First-principles data

HSE06 gives bixbyite Al2O3 a computed direct gap Eg,dir of 7.351 eV. Experiment gives Al2O3 (α (corundum), R-3c) a band gap of 9.0 eV (approximate value). SevenNet-l3i5 (machine-learned potential) predicts that Ti2TaNbN4 (P3m1) has a formation energy per atom of -1.13 eV/atom. r2SCAN+D3(BJ)-ATM predicts that YNbO4 (C2/m) has a formation energy per atom of -3.36 eV/atom. HSE06 gives BaRu2C2 (I4/mmm) a lowest zone-center optical phonon frequency (negative if imaginary) of 70.32 1/cm. r2SCAN predicts that ordered CdIn1.5Ga0.5O4 (R-3m) (remark: doubtful) has a harmonic mean of the directional hole effective masses of 1.559 m0. LDA predicts that TlPF6 (R-3m) has a computed direct gap Eg,dir of 5.743 eV. r2SCAN gives ordered Rb3TeSe0.5S0.5 (P3) (remark: doubtful) a harmonic mean of the directional hole effective masses of 1.770 m0. r2SCAN gives Ca3Zn (Pm-3m) (cell parameters taken from Ca3Mg) (remark: doubtful) a mean Fermi speed of 3.576 10⁵ m/s. MACE-MPA-0 (machine-learned potential) predicts that L12 ZrPt3 (Pm-3m) (+0.75% biaxial strain in the (001) plane) has an energy relative to the unstrained structure of 1.874 meV atom⁻¹ and an average in-plane stress (tensile positive) of 2.374 GPa. PET-OMat-S (machine-learned potential) predicts that PbSnS2 (Pmc21) (remark: doubtful: it includes the strain energy of another functional's geometry) has a formation energy per atom of -0.49 eV/atom. r2SCAN predicts that Mo2Ru3 (I4/mmm) has a density of states N(E) averaged over approximately EF ± 0.2 eV of 1.110 states/eV per atom, a direction-averaged Drude plasma frequency of 4.265 eV, an ωp (basal plane) of 4.410 eV, a Drude ħω_p (c-axis component) of 3.959 eV, a bulk resistivity × MFP, directional mean of 9.486 10⁻¹⁶ Ω m² and a basal-plane ρλ of 8.829 10⁻¹⁶ Ω m². LDA predicts that Cd2HfO4 (C2/m) (+0.75% biaxial strain in the (001) plane) has an energy relative to the unstrained structure of 0.533 meV atom⁻¹ and an average in-plane stress (tensile positive) of 1.122 GPa. r2SCAN gives MnAlSi (I4mm) (remark: without LO-TO splitting) a highest-frequency Γ mode without LO–TO splitting of 512 1/cm. r2SCAN gives Pt2Au3 (R-3m) ((0001)-plane biaxial strain: -2%) (remark: without LO-TO splitting) a highest-frequency Γ mode without LO–TO splitting of 153 1/cm. PET-MAD-S 1.6 (machine-learned potential) predicts that FrK3F4 (Cmmm) (remark: without LO-TO splitting) has a highest-frequency Γ mode without LO–TO splitting of 270 1/cm. LDA predicts that HgCu (P-6m2) has a formation energy per atom of 0.17 eV/atom.